orthorhombic Hf0.5Zr0.5O2 between W(001) electrodes with 6.0 more O per nm², W vacancy (in the electrode's outer plane that the polarization points towards; nearest its centre are O at 1.4 Å, W at 2.2 Å and O at 2.3 Å) in a stack by PBEsol on r²SCAN geometries (remark: atoms' shifts narrowly missed their lab check; one small model of the interface; the stack has a lower, rebuilt form; includes a wider rearrangement of the stack; atoms move off their sites) -> defect-induced Zr 3d core-level binding-energy shift without final-state effects, for an individual atom 2.9 Å from the defect centre 0.85 eV, defect-induced O 1s core-level binding-energy shift without final-state effects, for an individual atom 2.9 Å from the defect centre 0.03 eV, defect-induced ΔE_B(W 4f) (initial state, one atom 3.1 Å from the defect center, lower of 2 distinct values there) -0.04 eV, initial-state W 4f core-electron binding energy shift (ΔCEBE) induced by the defect on one atom lying 3.1 Å from its centre, the higher in value of 2 classes at that radius 0.16 eV, defect-induced W 4f core-level binding-energy shift without final-state effects, for an individual atom 3.4 Å from the defect centre -0.34 eV, defect-induced O 1s core-level binding-energy shift without final-state effects, for an individual atom 3.5 Å from the defect centre 0.39 eV